Compound  Symmetry  Case  Functional  E(-2/-3) - E_VBM [eV]  E_CBM - E(-2/-3) [eV]  E(-3/-4) - E_VBM [eV]  E_CBM - E(-3/-4) [eV]
Ru2HfSi  Fm-3m  silicon-site carbon  HSE06  0.43  0.41  0.55  0.28